We ran PBEsol on MgAlInHfO6 (R3) and found that its G_VRH is 82.26 GPa, its Hill Young's modulus E_H is 214.3 GPa, its C11 is 327.6 GPa, its C12 is 149.3 GPa and its C13 is 108.5 GPa.

We ran EAM (force field) on Pt3CuNiAl3 intermetallic (I4mm, #107) ((100) in-plane biaxial strain of -2%) and found that its V/N is 14 Å3/atom.

We ran HSE06+D3(BJ) on C6H5I2N (P212121, #19) ((010) in-plane biaxial strain of -1%) (remark: doubtful) and found that its average electron effective mass is 2.38 m_0.

We ran PBEsol on 9R-barium ruthenate (-0.75% [1-100] uniaxial strain) and found that its mean density of states in a window of roughly ±0.4 eV centred on E_F is 0.589 states/eV per atom, its strain energy is 0.398 meV per atom and its uniaxial stress (tension positive) is -1.120 GPa.

We ran GW (G0W0 from r2SCAN) on HP1-silicon disulfide (strained +3.6% in shear between [010] and [100]) and found that its calculated bandgap is 5.0 eV.

We ran r2SCAN on silver gold indium telluride (AgAuIn2Te4) (I-4, #82) and found that its V/N is 34 Å3/atom.

We ran r2SCAN on TaIr2 (Fd-3m) and found that its V/N is 16 Å3/atom.

When LaBiAl2O6 (P4/mmm) is calculated with SevenNet-l3i5 (machine-learned potential), the V/N is 11 Å3/atom.

We ran r2SCAN50 on Zn6STe5 (P3m1) and found that its calculated bandgap is 3.9 eV.

We ran PET-OMAD-S (machine-learned potential) on ordered Mg1.5Zn0.5Cu (Cmmm, #65) and found that its lowest optical phonon frequency at Γ (imaginary shown as negative) is 20.68 cm-1.

We ran vdW-DF2 on In6BP2Sb5 (R3m, #160) and found that its mean density of states in a window of roughly ±0.4 eV centred on E_F is 0.119 states/eV per atom.

When RhZn7 intermetallic (Fm-3m, #225) is calculated with MACE-MPA-0 (machine-learned potential), the lowest optical phonon frequency at Γ (imaginary shown as negative) is 84.68 cm-1.